Calculations on K4Pd2TeSe3 [Cm] with SCAN+rVV10 (remark: doubtful: it includes the strain energy of another functional's geometry) yield an energy of mixing ΔE_mix (reference states: K2PdSe2 and K2PdTe2, both in space group Cmc21) of 9.708 meV atom⁻¹.